* KAlSe2 (No. 5): DFT-r2SCAN V/N 34.3 Å^3/atom